DFT results

According to HSE06 hybrid DFT, a nitrogen dangling bond with three Ga neighbours plus an added F atom, near the interface of Si3N4 grown on the polar faces of Al0.25Ga0.75N (N-face Al0.25Ga0.75N(000-1)/Si3N4, interface no. 2, 1.0 Å on the Al0.25Ga0.75N side) (remark: one site in one model; the site was built around H, so may be tight; a lower structure may be missing; the passivant doesn't stay bonded at the defect; the defect moves or rebonds away from this site; its depth differs with its charge; not checked against measurements) has a ΔE_b (positive if bound) with respect to F_i 6.0 Å deep in the Al0.25Ga0.75N, E_F at midgap(Al0.25Ga0.75N) of 1.25 eV and a F binding energy, interstitial reference 6.0 Å into the Al0.25Ga0.75N (positive = bound), n-type limit with E_F at the Al0.25Ga0.75N CBM of 1.06 eV.